* LaRhGa4Ge2 (space group P4/mmm): linear response in r2SCAN electron-phonon coupling λ 0.69
* Tc2Si (space group I4/mmm): linear response in r2SCAN electron-phonon coupling λ 0.44